First-principles data

According to PBE0-D3(BJ), gaseous [Sc(NCO)3]2 has a shortest Sc-N bond length (center to ligand) of 1.971 Å, a longest Sc-N bond length, centre to ligand of 2.169 Å, a partial charge on the central Sc from IAO population analysis of 1.44 e, a Bader partial charge on the Sc centre of 2.11 e and a central atom–central atom distance of 3.292 Å.